DFT results

r2SCAN+rVV10 gives MoCl5 adsorbed on a full inhibitor layer of trichloro(propyl)silane (bound by Si(nPr)Cl3 → SiC3H7* + 3 Cl*; 1.3 per nm²) on bare (110) face of tungsten (1.48 nm² supercell) (remark: not checked against measurements; the inhibitors move aside, over an unknown barrier) a molecular adsorption energy (negative if bound) of -3.59 eV.
transition-state theory on r2SCAN+rVV10 gives the reaction [C11H19O2]* + HfCp(NMe2)3 → NMe2* + [C11H19O2]Hf(C5H5)(NMe2)2 (HfCp(NMe2)3 = (cyclopentadienyl)tris(dimethylamido)hafnium) at a full inhibitor layer of 2,2,6,6-tetramethyl-3,5-heptanedione (enol) (bound by Hthd + OH* → C11H19O2* + H2O; 1.4 per nm²) on amorphous SiO$_2$ with 4.1×10¹⁴ OH/cm² (1.45 nm² supercell, gas pressure 10 Pa) (remark: not checked against measurements; from a constrained structure, not a true saddle; one patch of a glass that a learned potential made; the reference layer relaxed to a lower form; the slab has a lower form; with estimated vibrations) a log10 of the prefactor of the reaction from the adsorbed state in s⁻¹ (250 °C) of 9.6 and a log10 of the rate constant of the reaction from the adsorbed state in s⁻¹ (250 °C) of -32.0.
r2SCAN+rVV10//rev-vdW-DF2 gives CCHCHCHCC on Rh(211) (remark: the same calculation in rev-vdW-DF2 missed its lab check; the slab's lower magnetic state isn't used) a formation energy (against CH4(g) and H2(g)) of 6.10 eV.
harmonic transition-state theory on optB88-vdW//rev-vdW-DF2 gives the reaction CH3NC(CH3)(O)NCH3* → CH3NC(CH3)O* + CH3N* on Ni(111) (remark: the same calculation in rev-vdW-DF2 missed its lab check on barriers) a log10 of the forward rate constant in s⁻¹ (200 °C) of 11.1, a log10 of the forward rate constant in s⁻¹ (300 °C) of 11.6, a log10 of the forward rate constant in s⁻¹ (400 °C) of 11.9 and a log10 of the backward rate constant in s⁻¹ (300 °C, per site at unit coverages) of -6.3.
ωB97M-V//ωB97X-D3(BJ) predicts that the gas-phase dissociation SnMe2Br⁺ → SnMeBr⁺ + CH3 (remark: not checked against measurements) has a dissociation energy at 0 K of 2.92 eV.
CCSD(T)//ωB97X-D3(BJ) gives dissociative electron capture by gaseous GeOCl to give GeO⁻ and atomic chlorine (remark: not checked against measurements) a thermochemical threshold energy at 0 K of 1.06 eV.
r2SCAN + T-matrix and Boltzmann transport predicts that a Ti-on-Sn substitution in rutile SnO$_2$ [P4$_2$/mnm] (uncharged defects, mean over crystal directions) (remark: this method missed its lab check) has a threshold defect concentration (lowering the lattice thermal conductivity at 300 K by 10%) of 9.9e+19 cm⁻³.
r2SCAN meta-GGA predicts that the (310) surface of NiAl [Pm-3m] (15.4 Å slab, relaxed in the 1×1 cell, cut between atomic planes 0.90 Å apart, with Ni and Al outermost on both sides, for the Ni atom 1.64 Å below the outermost atom) (remark: r2SCAN probably overstates the clean faces' magnetism) has an outward displacement from the bulk site of 0.10 Å, a lateral displacement from the bulk site of 0.07 Å, a Bader charge of -1.91 e and a shortest Ni-Al distance of 2.434 Å.
optB88-vdW//r2SCAN+rVV10 predicts that butyltrihydroxysilane adsorbed on amorphous Si$_3$N$_4$, surface groups: 4.3 NH$_2$/nm² + 4.3 NH/nm² (1.16 nm² supercell) (remark: not checked against measurements; one patch of a glass that a learned potential made; the slab has a lower form) has a molecular adsorption energy (negative if bound) of -1.54 eV.
ωB97X-D3(BJ) predicts that gaseous FeF(CO)3⁺ (quintet, cation of: tricarbonylfluoroiron) has a Hirshfeld charge on the Fe atom of 0.48 e, a Hirshfeld charge on the F atom of -0.25 e, a least positive Hirshfeld charge on one carbonyl ligand of 0.24 e, a most positive Hirshfeld charge on one carbonyl ligand of 0.27 e, a Hirshfeld spin population on the Fe atom of 3.57 and a Hirshfeld spin population on the F atom of 0.26.
rev-vdW-DF2//r2SCAN+rVV10 predicts that the reaction HfCp2Cl2 → C10H9Cl2Hf* + H* (by C-H scission; HfCp2Cl2 = dichlorobis(cyclopentadienyl)hafnium) on bare (110) face of molybdenum (1.12 nm² supercell) (remark: r2SCAN+rVV10 missed its lab check on barriers; from a constrained structure, not a true saddle) has a transition-state energy (relative to the separated reactants) of -2.29 eV.
ωB97M-V//ωB97X-D3(BJ) gives the process BrF$_4$(g) + e⁻ → BrF$_3$(g) + F⁺(g) + 2e⁻ (remark: not checked against measurements) a thermochemical threshold energy at 0 K of 18.50 eV.
RPBE gives TaN [P-6m2] (WC-type structure, in tension along [0001], other stresses relaxed) (remark: not checked against measurements; in r2SCAN an instability sets in before the peak) an engineering tensile strain at the peak stress of 30 %.
r2SCAN + T-matrix and Boltzmann transport predicts that a Mo-on-Ga substitution in zinc-blende GaP [F$\bar{4}$3m] (-1 charge state, 1 × 10²⁰ defects per cm³, excluding phonon scattering by free carriers) (remark: this method missed its lab check on dopants that give free carriers; the defect's scattering is probably a little low) has a lattice thermal conductivity at 300 K (free paths limited by boundaries to 20 nm) of 7.43 W/(m K), a lattice thermal conductivity at 300 K (free paths limited by boundaries to 100 nm) of 19.0 W/(m K) and a lattice thermal conductivity at 300 K (free paths limited by boundaries to 1000 nm) of 46.4 W/(m K).
LAK ΔSCF on r2SCAN geometries predicts that an O atom (of a hydroxyl; neighbours In at 2.20 Å (which has 6 O), In at 2.23 Å (6 O), In at 2.29 Å (6 O); H at 0.995 Å; 1.0 Å from the defect) at interstitial H (charge +1; as a hydroxyl; nearest metals In at 2.6 Å, In at 2.7 Å, In at 2.7 Å, In at 2.8 Å and In at 3.0 Å) in amorphous oxide of In and Zn in the atomic ratio 5:1 (remark: a learned potential made the glass; without the cell's charged background, about 0.2 eV higher per unit of positive charge) has a core-level O 1s binding-energy shift (relative to its element's mean in the defect-free film) of 2.06 eV.
r2SCAN meta-GGA predicts that an interstitial Ag atom in c-Si (q = +1) (remark: such values missed their lab check; one k-point can split like atoms by about 0.3 eV; the frozen core may make Si's shifts 10 to 20% too large) has an initial-state Si 2p binding-energy shift from the perfect crystal (mean over 4 atoms 2.5 Å from the defect's centre) of 0.63 eV, an initial-state Si 2p binding-energy shift from the perfect crystal (mean over 6 atoms 2.8 Å from the defect's centre) of 0.51 eV and an initial-state Si 2p binding-energy shift from the perfect crystal (mean over 5 atoms 4.5 Å from the defect's centre) of 0.26 eV.
r2SCAN+rVV10 gives the ligand transfer F* + HCl → Cl* + HF, which hands Cl to a top Ga atom (originally bonded to 3 F and 2 O) on fluorinated β-Ga$_2$O$_3$(010) with 11.6 F/nm² (1.37 nm² surface cell) (remark: the surface is metastable, as it has a lower form) a zero-point correction to the adsorption energy before reaction of 0.07 eV and a zero-point correction to the reaction energy (from the separated reactants to the separated products) of 0.05 eV.
RPBE gives diffusion of the Cr$_{\mathrm{Ir}}$-Va$_{\mathrm{Ir}}$ complex in face-centered cubic Ir (path: the lowest for long-range travel) (remark: a rival form or path lies close; the same calculation in PBEsol missed its lab check) a lowest principal value of the saddle's elastic dipole less the ground state's orientation average (positive if it expands the crystal) of -0.2 eV, a middle principal value of the saddle's elastic dipole less the ground state's orientation average (positive if it expands the crystal) of 4.2 eV and a highest principal value of the saddle's elastic dipole less the ground state's orientation average (positive if it expands the crystal) of 14.7 eV.
ωB97M-V//r2SCAN+rVV10 predicts that the etch step *Hf + *OH + HCl(g) → *Hf-Cl + H2O(g) (HCl turning OH into H2O) on hydroxylated monoclinic HfO$_2$($\bar{1}$11) with 2.3×10¹⁴ terminal and 2.3×10¹⁴ bridging OH/cm² (1.31 nm² surface cell) (remark: not checked against measurements; a barrierless path may exist; a lower path may exist) has an activation barrier (from the adsorbed state) of 0.16 eV and a transition-state energy (relative to the separated reactants) of -0.43 eV.
r2SCAN+rVV10 predicts that the reaction SiH3CH3(g) + H* → SiH2CH3* + H2(g) (exchange with a surface group; the two bonds swap partners) at a surface Ge atom next to Si on hydrogen-terminated Si(001)-2×1 surface (2.36 nm² supercell) has a Si-Ge distance at the transition state (a bond that the reaction forms) of 3.77 Å, a H-H distance at the transition state (a bond that the reaction forms) of 0.80 Å, a Si-H distance at the transition state (a bond that the reaction breaks) of 2.09 Å, a Ge-H distance at the transition state (a bond that the reaction breaks) of 2.41 Å and a lower bound on the transition state's imaginary frequency of 308 cm-1.
r2SCAN + dilute-defect thermodynamics predicts that TiAl$_2$ [Cmmm] (0.2 at.% Ti excess, a < b) (remark: this method missed its lab check on diffusion in compounds; a lower path may exist; uses lower magnetic states in which it wasn't relaxed) has an effective activation energy at 300 °C of diffusion by the Ti vacancy, formation plus migration (along c) of 5.63 eV and an effective activation energy at 300 °C of diffusion by the divacancy, formation plus migration (along c) of 5.25 eV.
RPBE on r2SCAN+rVV10 geometries gives single Mg atom on freestanding pristine monolayer 1T-SnS$_2$ (remark: the same calculation in r2SCAN+rVV10 missed its lab check) a binding energy (at its deepest site, against the free atom, positive if bound) of 1.74 eV.
LAK on r2SCAN geometries predicts that an O atom (bonded to 4 In; to 4 In and 1 Zn without the defect; 2.61 Å from the defect) at an O vacancy holding one H (charge +1; as H on metal; the missing O was bonded to 2 In and 1 Ga; nearest metals Ga at 1.9 Å, In at 2.0 Å, In at 2.4 Å, Ga at 3.3 Å and Zn at 3.4 Å) in amorphous InGaZnO$_4$ generated with a cooling rate of 3 K/ps (remark: such values missed their lab check; a learned potential made the glass) has a quadrupole coupling C_Q of ¹⁷O of 2.81 MHz.
PBEsol on HSE06 geometries gives an interstitial H atom neighboring an interstitial F atom in monoclinic ZrO$_2$ (charge +1, spin 1/2, about C1 symmetry, nucleus: F with 2 O at 2.14 to 2.31 Å and 3 Zr at 2.25 to 2.47 Å, part of the defect, 2.14 Å from the atom with the most spin) (remark: in a test radical the isotropic part was over 25% off the all-electron value) an isotropic ¹⁹F hyperfine coupling a of 249 MHz and an axial ¹⁹F hyperfine coupling b (A∥ = a + 2b) of 165 MHz.
DFT-LDA gives the polar Pca2₁ phase of ZrO$_2$ with 6.25 cat.% Al and compensating vacancies on 1.56% of O sites ((001) thin film under -3% epitaxial strain, equal biaxial, one Zr$_{30}$Al$_2$O$_{63}$ SQS supercell, single-domain, Cartesian 1 along the longest lattice vector of the polar cell, 3 along +P with fluorite as the zero of polarization) (remark: not checked against measurements) an elastic constant C44 of 73 GPa, an elastic constant C55 of 81 GPa and an elastic constant C66 of 126 GPa.
optB88-vdW//rev-vdW-DF2 gives the reaction Ru(CH2CHCH2)2(cod)* + O* → Ru(CH2CHCH2)(CH2CCH2)(cod)* + OH* on Ru(0001) (cod: 1,5-cyclooctadiene) (remark: this method puts whole depositions too far uphill; a bond is so stretched that an adsorbate may be little more than its pieces) a reaction energy (each species adsorbed separately) of -0.96 eV.
PBEsol (partly with r2SCAN force constants) + T-matrix and Boltzmann transport predicts that Ru on Ga's site in wurtzite GaN [P63mc] (charge +1, no free-carrier scattering, 1e20 defects/cm³) (remark: the same calculation in r2SCAN missed its lab check on dopants that give free carriers; the defect's scattering is probably a little low; from a small supercell, whose images affect the defect strongly) has a mean phonon-defect scattering rate from the force-constant change alone (1 THz) of 0.024 ns⁻¹, a mean phonon-defect scattering rate from the force-constant change alone (1.5 THz) of 0.14 ns⁻¹, a mean phonon-defect scattering rate from the force-constant change alone (2 THz) of 0.56 ns⁻¹, a mean phonon-defect scattering rate from the force-constant change alone (3 THz) of 8.7 ns⁻¹, a mean phonon-defect scattering rate from the force-constant change alone (4 THz) of 59 ns⁻¹ and a mean phonon-defect scattering rate from the force-constant change alone (6 THz) of 31 ns⁻¹.
PBE0-D3(BJ)//ωB97X-D3(BJ) predicts that gaseous TiF(OH) (name: fluoro(hydroxo)titanium) (remark: not checked against measurements) has a vertical ionization energy of 7.51 eV, an adiabatic ionization energy of 7.30 eV, a vertical electron affinity of 0.54 eV, an adiabatic electron affinity of 0.56 eV and an anion vertical detachment energy of 0.59 eV.
r2SCAN ΔSCF on r2SCAN+rVV10 geometries predicts that a C atom (bonded to N and 3 C) of gaseous (tert-butylimido)tris(dimethylamido)tantalum (Ta(NtBu)(NMe2)3) (isolated molecular species) (remark: its lab check passed, but lacked some of these elements) has a core-level C 1s binding energy (from the vacuum level, calibrated to one measured line) of 290.89 eV, a core-level C 1s binding-energy shift (relative to C bonded to 4 H in gaseous CH4) of 0.05 eV, an initial-state part of the C 1s shift (relative to C bonded to 4 H in gaseous CH4) of 1.50 eV and a final-state (screening) part of the C 1s shift (relative to C bonded to 4 H in gaseous CH4) of -1.45 eV.
TASK on r2SCAN geometries predicts that Pb-doped Si (Fd-3m, 7.7×10²⁰ cm⁻³, 1.56 at.% substitutional Pb) (neutral dopants arranged periodically, fixed undoped r2SCAN cell, without spin-orbit interaction) (remark: not checked against measurements) has a calculated band gap of the undoped host of 1.024 eV and a calculated gap between the doped cell's filled and empty bands (at the sampled k-points) of 0.942 eV.
ωB97M-V//ωB97X-D3(BJ) gives the process HfCl$_3$(OCH$_2$CF$_3$)(g) + e⁻ → HfCl$_2$(OCH$_2$CF$_3$)(g) + Cl⁺(g) + 2e⁻ (remark: not checked against measurements) a thermochemical threshold energy at 0 K of 18.27 eV.
r2SCAN+rVV10//rev-vdW-DF2 predicts that the reaction SiCH3* + H* → CH4* + Si* on Si-terminated tetragonal WSi2(112) (remark: not checked against measurements) has a reaction energy (each species adsorbed separately) of 0.68 eV.